GGA-PBEsol run on Ga4Al2PSb5 (P3m1) (remark: without LO-TO splitting) finished: maximum zone-center phonon frequency (no LO-TO splitting) = 341 cm⁻¹
r²SCAN run on ordered Cd0.25Hg0.75S0.25Te0.75 (Amm2), biaxially strained by -0.8% in the (001) plane finished: a-axis length = 4.488 Å, b-axis length = 8.997 Å, cell length c = 12.96 Å, volumetric mass density = 7.163 g/cc, average nearest-neighbour interatomic distance = 2.704 Å, minimum first-shell distance around S = 2.620 Å
r²SCAN run on rhombohedral Al4C3, -4.5% [1-100] uniaxial strain, lateral dimensions fixed finished: calculated E_gap = 1.24 eV; vs experimental value: unstrained Al4C3 (R-3m): band gap 2.0 eV (approximate value)
LDA run on ZrSe2Br2 (C2/m) (remark: doubtful: it includes the strain energy of another functional's geometry) finished: ΔH_f = -1.32 eV per atom
N12 run on Pd3Ag (R-3m) finished: density of states within about 0.4 eV of the Fermi energy = 0.974 states/eV per atom
GW (G0W0 from r²SCAN) run on MgBe2Zn2Se5 (R3m), fixed MgBe2Zn2S5 cell finished: calculated minimum direct energy gap = 4.189 eV
rVV10 run on ReSTe (P-6m2) finished: bulk modulus K = 45 GPa
r²SCAN run on Sn2ZrSe6 (R-3), biaxially strained by -2.4% in the (0001) plane finished: calculated E_gap = 0.49 eV
GGA-PBEsol run on Pb3CdSSe3 (Cm) finished: ΔH_f = -0.52 eV per atom
rigid-ion Morse (force field) run on Li2O (Fm-3m), -1% strain applied along the [001] axis finished: energy difference ΔE with respect to the unstrained lattice = 0.280 meV/atom, uniaxial stress (+ tensile, − compressive) = -1.075 GPa
GGA-PBEsol run on AuLiCuPSe4 (I-4), +1.5% strain applied along the [001] axis (remark: without LO-TO splitting) finished: maximum zone-center phonon frequency (no LO-TO splitting) = 379 cm⁻¹
MS-PBEl run on Cr4Ru (I4/m), biaxially strained by -2% in the (001) plane finished: cell volume per atom = 11.5 Å^3/atom